RhTiSi (No. 62), (100) surface plane, 6.2 Å thick layer; r2SCAN; work function 3.1 eV
Al5NiPtBa (No. 44), (100) surface plane, 4.1 Å thick layer; PBEsol; work function 3.3 eV
ZrCo2P2 (P-3m1), (11-20) surface, 5.4 Å film; MS-PBEl; work function 4.2 eV
ordered Hf0.8Zr0.2C (No. 139), (110) surface plane, 9.2 Å thick layer; HSE12s; work function 4.1 eV